Simulation summary

[LAK on r²SCAN geometries] amorphous indium gallium zinc oxide with an atomic ratio of In:Ga:Zn = 4:2:3, O atom (bonded to 1 In, 1 Ga and 2 Zn; 2.98 Å from the defect) at interstitial H (charge -1; as H on metal; nearest metals In at 1.7 Å, In at 2.1 Å, Zn at 2.9 Å, Ga at 3.0 Å and In at 3.1 Å) (remark: such values missed their lab check; a learned potential made the glass; usually not the lowest form at this charge): quadrupole coupling C_Q of ¹⁷O = -2.63 MHz
[rev-vdW-DF2] reaction Ti(CH3CH(CH3)O)3N* → Ti(CH3CH(CH3)O)3* + N* on N/Ti-terminated TiN(100) (remark: this method puts whole depositions too far uphill): reaction energy (each species adsorbed separately) = 2.33 eV
[optB88-vdW//rev-vdW-DF2] dissociation of adsorbed CH3NH into adsorbed CH3N and H on Rh(111) (remark: the same calculation in rev-vdW-DF2 missed its lab check): activation barrier from the adsorbed reactant = 0.88 eV
[HSE06 on r²SCAN geometries] Ga-Zn-O in the amorphous phase (Ga:Zn at. ratio 1:5), O atom (neighbours Zn at 1.96 Å (which has 4 O), Zn at 1.98 Å (4 O), Zn at 1.98 Å (4 O), Zn at 2.13 Å (4 O); 2.45 Å from the defect) with the most spin in its sphere at interstitial H (charge 0; as H on metal; nearest metals Zn at 1.7 Å, Zn at 1.7 Å, Ga at 2.9 Å, Zn at 3.0 Å and Zn at 3.1 Å) (remark: a learned potential made the glass; the structure isn't a minimum in HSE06; this form is never the stable one in HSE06): isotropic ¹⁷O hyperfine coupling = -42.0 MHz, principal ¹⁷O hyperfine value (smallest in size) = -5.0 MHz, principal ¹⁷O hyperfine value (middle in size) = -6.0 MHz, principal ¹⁷O hyperfine value (largest in size) = -115 MHz
[CCSD(T)//ωB97X-D3(BJ)] electron-induced dipolar dissociation of gaseous InFI into F⁻ and InI⁺ (remark: not checked against measurements): thermochemical threshold energy at 0 K = 8.29 eV
[rev-vdW-DF2//r²SCAN+rVV10] W(110) (clean surface), reaction MoOF4 → MoF4* + O*, 1.13 nm² surface unit cell (remark: not checked against measurements; a structure isn't fully relaxed): reaction energy (from the separated reactants to the adsorbed products) = -4.41 eV
[HSE06 on r²SCAN geometries] amorphous indium gallium zinc oxide with an atomic ratio of In:Ga:Zn = 4:1:1, O atom (bonded to 3 In and 1 Ga; 2.84 Å from the defect) at interstitial H (charge -1; as H on metal; nearest metals In at 1.7 Å, In at 2.1 Å, In at 3.1 Å, Ga at 3.2 Å and Ga at 3.4 Å) (remark: such values missed their lab check; a learned potential made the glass; usually not the lowest form at this charge): quadrupole coupling C_Q of ¹⁷O = -2.64 MHz
[r2SCAN] NbSi2 (#180), Al substituting for Nb (remark: not checked against measurements): formation energy relative to that of Al's most stable site (extreme Nb-rich limit, where a native defect costs no energy) = 5.11 eV, formation energy relative to that of Al's most stable site (extreme Si-rich limit, where a native defect costs no energy) = 0.00 eV, formation energy relative to that of Al's most stable site (chemical potentials midway between their two extremes) = 1.71 eV
[rev-vdW-DF2] (3-aminopropyl)triethoxysilane adsorbed on bare Co(0001), adsorbed as the whole molecule, 0.68 per square nanometre (remark: at best metastable, as a reacted form is lower in r2SCAN+rVV10): shortest bond from adsorbate N to surface Co = 2.12 Å
[RPBE-D3//r²SCAN+rVV10] C2H4/β-Si3N4(0001) adsorption system with site densities of 6.0 per nm² for OH and 6.0 per nm² for NH, adsorbed as the whole molecule, 0.67 per square nanometre (remark: not checked against measurements; the surface is metastable, as it has a lower form): adsorption energy (negative if bound) = -0.27 eV
[r²SCAN+rVV10] Te-doped antipolar orthorhombic Pbca Hf0.5Zr0.5O2 with 3.12% of the cation sites occupied by Te, zero stress, one Zr16Hf15TeO64 special quasirandom structure (SQS): volume per cation site = 33.45 Å³
[r2SCAN] β-NiZrH (#63), r2SCAN-relaxed structure, a < c < b: product ρλ of resistivity and mean free path (constant mean free path, along a) = 7.16 ×10⁻¹⁶ Ω m², product ρλ of resistivity and mean free path (constant mean free path, along b) = 31.5 ×10⁻¹⁶ Ω m², product ρλ of resistivity and mean free path (constant mean free path, along c) = 8.99 ×10⁻¹⁶ Ω m², product ρλ of resistivity and mean free path (constant mean free path, from the conductivity's mean over directions) = 10.6 ×10⁻¹⁶ Ω m²
[HSE06] c-Si, substitutional Fe atom, most stable configuration of each charge state (remark: the spin is unsure; a charge isn't stable at this strain): transition level above the valence band top at +2% biaxial strain in the (001) plane in the most favourable orientation (+1/0) = -0.114 eV
[transition-state theory on r²SCAN+rVV10] amorphous HfO2 surface with an OH density of 6.7 nm⁻², reaction O-H* + HfCl4 → O-HfCl3* + HCl at a full inhibitor layer of 2,2,6,6-tetramethyl-3,5-heptanedione (enol) (bound by Hthd + OH* → C11H19O2* + H2O; 1.7 per nm²), at a gas pressure of 10 Pa, in a 1.19 nm² simulation cell (remark: not checked against measurements; a surface atom is drawn up, over an unknown barrier; an unconfirmed saddle; one patch of a glass that a learned potential made; with estimated vibrations): log10 of the net rate per site in s⁻¹, ignoring competing reactions (150 °C) = -8.2, log10 of the net rate per site in s⁻¹, ignoring competing reactions (250 °C) = -6.9, log10 of the net rate per site in s⁻¹, ignoring competing reactions (350 °C) = -5.9
[B2GP-PLYP-D3(BJ)//ωB97X-D3(BJ)] gas-phase dissociative ionization e⁻ + GeH3(NHMe) → GeH2(NHMe)⁺ + H + 2 e⁻ (remark: not checked against measurements): thermochemical threshold energy at 0 K = 9.86 eV
[harmonic transition-state theory on RPBE//rev-vdW-DF2] reaction Rh(acac)(CO)2* → Rh(acac)(CO)* + CO* on Si-terminated MnP-type RhSi(011) (axes b < a < c), acac: acetylacetonate (remark: a lower path, on which other bonds change too, may exist): log10 of the forward rate constant in s⁻¹ (200 °C) = 3.6, log10 of the forward rate constant in s⁻¹ (300 °C) = 5.3, log10 of the forward rate constant in s⁻¹ (400 °C) = 6.5, log10 of the backward rate constant in s⁻¹ (300 °C, per site at unit coverages) = 1.0, log10 of the reaction probability per collision from the gas (300 °C) = -5.4
[r2SCAN] wurtzite-structure AlN containing 8.33 at.% zinc and 8.33 at.% hafnium relative to total cations, (0001) film, biaxial strain ε = -1%, one quasi-random cation arrangement in an Al40Zn4Hf4N48 cell (remark: the same calculation in HSE06 missed its lab check): calculated band gap (counting any defect levels) = 3.0 eV
[r²SCAN on r²SCAN+rVV10 geometries] freestanding (210)-oriented film of rocksalt MgO (Fm-3m, 16 cation layers thick), 2 by 1 cell, each surface having taken up 2 H2O for every 39 Å² (remark: the same calculation in r2SCAN+rVV10 missed its lab check): surface energy (mean of both faces, relative to the crystal and free H2O at 0 K) = 0.2 J/m2, energy change from the bare film (per H2O taken up, negative if favorable) = -1.983 eV
[LAK + Boltzmann transport with a constant mean free path] RbCu4S3 (P4/mmm), r2SCAN structure (remark: not checked against measurements): transverse orbital magnetoresistance Δρ/ρ (averaged over three axes, with field times mean free path at 100 T nm) = 0.65 %, transverse orbital magnetoresistance Δρ/ρ (averaged over three axes, with field times mean free path at 1000 T nm) = 23 %, longitudinal orbital magnetoresistance Δρ/ρ (averaged over three axes, with field times mean free path at 100 T nm) = 0.14 %, longitudinal orbital magnetoresistance Δρ/ρ (averaged over three axes, with field times mean free path at 1000 T nm) = 2.1 %
[ωB97X-D3(BJ)] the gas-phase abstraction WCl6 + H → WCl5 + HCl: reaction entropy at 298 K and 1 bar = 63.6 J/(mol K), zero-point contribution to the reaction enthalpy = 13.7 kJ/mol
[r²SCAN+rVV10//rev-vdW-DF2] SiCl3I* dissociation to SiCl2I* + Cl* on Si-terminated IrSi(011) (cell axes ordered b < a < c) (remark: the same calculation in rev-vdW-DF2 missed its lab check; further bonds break past the saddle): activation barrier from the adsorbed reactant = 0.68 eV, energy of the transition state relative to the gas-phase reactant = -0.01 eV
[r²SCAN-D4//ωB97X-D3(BJ)] gas-phase dissociation AlMe3(OMe2) → AlMe2(OMe2) + CH3 (remark: not checked against measurements): bond dissociation energy at 0 K = 3.39 eV
[RPBE//rev-vdW-DF2] decomposition of adsorbed Ta(CH3O)2(NH) to adsorbed Ta(CH3O)2N and adsorbed H on the nitrogen-terminated (10-11) face of ε-TaN: activation barrier from the adsorbed reactant = 1.01 eV
[binary-encounter-Bethe (BEB) theory on Hartree-Fock orbitals with an ωB97M-V threshold] gaseous Ni(CO)3(SMe2), name: tricarbonyl(dimethyl sulfide)nickel (remark: not checked against measurements; its ionization threshold is unsure; Hartree-Fock's electronic state may differ from DFT's): total electron-impact ionization cross section at 8 eV = 0.0630 Å², total electron-impact ionization cross section at 10 eV = 0.314 Å², total electron-impact ionization cross section at 12 eV = 0.738 Å², total electron-impact ionization cross section at 15 eV = 1.64 Å², total electron-impact ionization cross section at 20 eV = 4.44 Å², total electron-impact ionization cross section at 30 eV = 10.3 Å²